Q: What does CCSD(T)//ωB97X-D3(BJ) give for the gas-phase ion-pair formation e⁻ + PMe2(NEtMe) → PMe2⁻ + NEtMe⁺ (rearranged) + e⁻ (remark: not checked against measurements)?
A: The thermochemical threshold energy at 0 K is 7.58 eV.

Task: estimate the r2SCAN molecular dynamics result for one impact of a neutral 25 eV Ar atom on Si(110) surface with every top-layer atom capped by a single H (incident along the normal, on a line that passes 1.30 Å from H 1.2 Å above the top and 1.31 Å from Si at the top, slab at 0 K, at the moment of the greatest force on the projectile) (remark: one trajectory, not a mean).
Answer: force on the projectile 16.3 eV/Å, distance from the projectile to the nearest Si atom 1.78 Å, depth of the projectile (below the host's highest atom, negative above it) 0.93 Å and kinetic energy of the projectile 3.65 eV

Task: estimate the RPBE result for Si-site Ni at the symmetric tilt grain boundary with (112) boundary plane and [11̄0] tilt axis in C11b WSi₂ (one solute atom per 0.82 nm²) (remark: not checked against measurements; the solute relaxes over 1 Å off that site).
Answer: segregation energy from a substitutional site in bulk WSi2 (negative if bound) (most stable site) -0.81 eV

Task: estimate the r²SCAN result for an O atom (bonded to 2 Ga and 2 Zn; 2.69 Å from the defect) at an O vacancy (charge +2; the missing O was bonded to 1 Ga and 3 Zn; nearest metals Zn at 2.1 Å, Ga at 2.3 Å, Zn at 2.5 Å, Zn at 2.7 Å and Zn at 2.9 Å) in amorphous gallium-zinc oxide (1:2 Ga:Zn) (remark: such values missed their lab check; a learned potential made the glass; includes a lasting rearrangement of the glass).
Answer: quadrupole coupling C_Q of ¹⁷O 1.76 MHz and field-gradient asymmetry η 0.88

Task: estimate the LAK on r2SCAN geometries result for a Zn atom (bonded to 4 O; 3.86 Å from the defect) at an O vacancy (charge 0; the missing O was bonded to 2 Ga and 1 Zn; nearest metals Ga at 1.5 Å, Ga at 1.6 Å, Zn at 2.3 Å, Zn at 3.3 Å and Ga at 3.6 Å) in amorphous Ga-Zn oxide (Ga:Zn = 1:1) (remark: such values missed their lab check; a learned potential made the glass).
Answer: quadrupole coupling C_Q of ⁶⁷Zn -19.5 MHz

Task: estimate the r²SCAN result for an O atom (bonded to 2 In and 2 Zn; 3.71 Å from the defect) at interstitial H (charge -1; as a hydroxyl; nearest metals Zn at 2.5 Å, In at 2.5 Å, Zn at 2.5 Å, In at 2.9 Å and Zn at 3.1 Å) in amorphous indium-zinc oxide (2:1 In:Zn) (remark: such values missed their lab check; a learned potential made the glass; it may ionize in a larger cell; metals trap two of the electrons, and in HSE06 such forms are almost never as stable as charge +1).
Answer: quadrupole coupling C_Q of ¹⁷O 2.20 MHz and field-gradient asymmetry η 0.27

Q: What does TASK on r2SCAN+rVV10 geometries give for a shorted metal-ferroelectric-metal structure of Pca2_1 Hf₀.₅Zr₀.₅O₂(001) with W(110) as top and bottom electrodes (8 cation planes thick, ordered alloy, bcc W strained to fit the film, abrupt single-domain model, polarization counted from cubic fluorite, with Ru in place of the metal of the electrode's first plane at its top interface, polarized away from the top interface) (remark: not checked against measurements)?
A: The shift of the top interface's electron barrier from the unmodified interface's is 0.40 eV.

Q: What does r2SCAN + T-matrix and Boltzmann transport give for interstitial Mg in rutile GeO2 in P42/mnm (charge +2, no free-carrier scattering, 1e20 defects/cm³) (remark: this method missed its lab check on dopants that give free carriers; the defect's scattering is probably a little low)?
A: The lattice thermal conductivity at 300 K (perpendicular to c) is 25.9 W/(m K) and the lattice thermal conductivity at 300 K (along c) is 49.5 W/(m K).

Q: What does r²SCAN give for an extra Ir atom in amorphous SrTiO3 (charge +2, mean over cells' lowest sites) (remark: a learned potential made the glass)?
A: The Bader charge of Ir is 0.86 e and the net spin moment is 1 μB.

Q: What does r²SCAN give for a Ga atom (neighbours O at 1.86, 1.87, 1.95 and 2.17 Å; H at 1.75 Å; nearest metal Ga at 2.93 Å; 1.75 Å from the defect) at an O vacancy holding one H (charge +1; as H on metal; the missing O was bonded to 1 In, 1 Ga and 1 Zn; nearest metals Ga at 1.9 Å, In at 2.2 Å, Zn at 2.2 Å, Ga at 3.4 Å and Ga at 3.6 Å) in amorphous mixed oxide of indium, gallium and zinc in the atomic proportions 1:4:1 (remark: such values missed their lab check; a learned potential made the glass)?
A: The quadrupole coupling C_Q of ⁷¹Ga is 22.2 MHz and the field-gradient asymmetry η is 0.78.

Q: What does HSE06 on r2SCAN geometries give for a Ga atom (bonded to 4 O at 1.81 to 1.90 Å) in amorphous mixed oxide of indium, gallium and zinc in the atomic proportions 1:1:2 (defect-free, quenched sample 8) (remark: such values missed their lab check; a learned potential made the glass)?
A: The quadrupole coupling C_Q of ⁷¹Ga is -19.9 MHz.

Task: estimate the r2SCAN on HSE06 geometries result for a Tc atom occupying an Al lattice site in alpha-alumina in R3̄c, No. 167 (charge 0, spin 1, about C1 symmetry, nucleus: Al with 6 O at 1.83 to 1.98 Å, 3.27 Å from the atom with the most spin).
Answer: quadrupole coupling eQVzz/h of ²⁷Al 2.28 MHz and net spin on the atom (in its Voronoi cell) 0.004 electrons

Task: estimate the optB88-vdW//rev-vdW-DF2 result for Ni(CH2CHCH2)Cp adsorbed on Si-terminated NiSi2(111) precovered with 7.8 Cl per nm² (1.15 nm² cell) (remark: a rough estimate, and no saddle; the path's top lies elsewhere).
Answer: energy to press the molecule through the layer, relative to the gas 1.55 eV

Q: What does PBEsol ΔSCF on r2SCAN+rVV10 geometries give for a surface Hf atom (bonded to 5 O and N, and to Cl of the adsorbate; 1.2 Å below the adsorbate-free surface's top heavy atom) beside intact adsorbed MoO2Cl2 on aminated m-HfO₂(001) (3.8 μ-NH₂ nm⁻², 3.8 μ-OH nm⁻²) (coverage 0.95 per nm²) (remark: its lab check passed, but had no case like this; the surface is metastable, as it has a lower form; less sure for a transition metal in a compound)?
A: The core-level Hf 4f7/2 binding-energy shift (relative to the substrate's own line) is 0.02 eV.

Task: estimate the r2SCAN+rVV10 on rescaled r2SCAN geometries result for B trapped at a vacancy in Nb in Im-3m (remark: not checked against measurements).
Answer: log10 of the vacancies per host atom needed to trap half of the B (100 °C) -23.0, log10 of the vacancies per host atom needed to trap half of the B (400 °C) -13.6 and log10 of the vacancies per host atom needed to trap half of the B (800 °C) -9.3

Task: estimate the ωB97M-V/SMD//B3LYP-D4 result for the second transition state in the aqueous oxidation of the Si-C bond of Si(OH)2F-CH3 (a cluster model of a low-k organosilicate) by H2SO5 (3 further explicit waters, etchant at 1 mol/L, its parts already together, multistep oxidation; at this point: C-O forms, Si-C breaks, O-O breaks and H transfer) (remark: probably too high, as this functional overestimates saddles with a long O-O bond).
Answer: Si-C Wiberg bond order (bond to the leaving group) 0.55, intrinsic atomic orbital charge on the central Si 1.89 e and intrinsic atomic orbital charge on the leaving C -0.80 e

Task: estimate the r2SCAN+rVV10 result for the reaction O-H* + WF6 → O-WF5* + HF (first ligand exchange) on hydroxylated wz-ZnO(101̄0) surface bearing 3.0 terminal and 3.0 bridging OH plus 3.0 H₂O per nm² (1.34 nm² cell) (remark: other bonds change too).
Answer: Bader charge of the reacting H atom at the transition state 0.72 e, Bader charge of the reacting W atom at the transition state 3.39 e and Bader charge of the reacting F atom at the transition state -0.77 e

Q: What does HISS give for a native O interstitial in monoclinic zirconia in P2₁/c, No. 14 (net spin 1 μB at charge +1 and 0 μB at charge 0) (remark: one charge is never the lowest (negative U); this method missed its lab check)?
A: The transition level above valence band (+1/0) is 1.40 eV and the transition level below conduction band (+1/0) is 4.74 eV.

Q: What does harmonic transition-state theory on RPBE//rev-vdW-DF2 give for adsorbed Si₃H₈ reacting with adsorbed F to give adsorbed SiH₃SiH₂SiH₂ plus adsorbed HF on the Si-terminated (101̄2) surface of TaSi₂ precovered with 15.7 F per nm² (1.53 nm² cell) (remark: the surface itself rearranges; the layer rearranges into a lower form than its reference; the layer has a lower arrangement that the search missed; the barrier may be far too high, as the path may not begin at the reactant's lowest pose; the layer rearranges into a higher form than its reference, and a lower one may exist; the search may have missed a lower arrangement of the layer; may include a further rebuilding of the surface)?
A: The log10 of the backward rate constant in s⁻¹ (300 °C, per site at unit coverages) is -7.6.

Q: What does r2SCAN + T-matrix and Boltzmann transport give for a W atom occupying an In lattice site in InP (indium phosphide) (neutral, 1 unpaired electron, 1e20 defects/cm³, 300 K, relaxation-time approximation) (remark: this method missed its lab check; leaves out scattering by the defect's spin or reorientation; sensitive to a small gap between the defect's levels)?
A: The phonon frequency (below which 50% of the heat is carried) is 1.2 THz and the phonon mean free path (below which 50% of the heat is carried) is 510 nm.

Task: estimate the PBEsol on HSE06 geometries result for an Os atom occupying a Si lattice site in low quartz (silica) (charge -1, spin 3/2, about C2 symmetry, nucleus: Si with 4 O at 1.60 to 1.62 Å, 3.03 Å from the atom with the most spin, mean of 2 alike) (remark: the isotropic part lacks core polarization).
Answer: isotropic ²⁹Si hyperfine coupling a -5.53 MHz and axial ²⁹Si hyperfine coupling b (A∥ = a + 2b) -0.75 MHz

Q: What does ωB97M-V/SMD//B3LYP-D4 give for the aqueous cleavage of the Si-O bond of Si(C(CH3)3)(OH)2-OSiH3 (a cluster model of a low-k film or a silane's monolayer) by water (helped by H3PO4) (3 further explicit waters, etchant at 1 mol/L, associative path) (remark: this method missed its lab check; a structure keeps a stray imaginary mode)?
A: The electronic energy of the second transition state relative to the separated reactants (Si-O breaks and H transfer) is 40.3 kJ/mol.

Q: What does HISS give for regular Si-Si bond + Cl, near the SiO₂/Si₀.₇₅Ge₀.₂₅(001) interface (Si₀.₇₅Ge₀.₂₅ strained to Si) (1.6 Å into the Si0.75Ge0.25 from interface 1) (remark: one site in one model; the passivant doesn't stay bonded at the defect; the defect moves or rebonds away from this site; its depth differs with its charge; the same calculation in HSE06 missed its lab check)?
A: The transition level above valence band of Si0.75Ge0.25 (+1/0) is 0.17 eV and the transition level above valence band of Si0.75Ge0.25 (0/-1) is 0.78 eV.

Task: estimate the r2SCAN on r2SCAN+rVV10 geometries result for a Cl atom (bonded to Hf; one of 4 alike) of intact adsorbed HfCl4 on OH- and H-passivated Ge(100)-2×1 (one of each per dimer, OH lining one side of the row and H the other) (coverage 0.78 per nm²) (remark: at best metastable, as a reacted form is lower).
Answer: Bader charge of Cl (ground state) -0.65 e, Bader charge of Cl (with the core hole, counting its charge) 0.07 e, adsorbate's gain of Bader electrons with the core hole (which overstates the charge transfer) 0.13 and range of the initial-state Cl 2p3/2 shifts over the like atoms (highest less lowest) 0.32 eV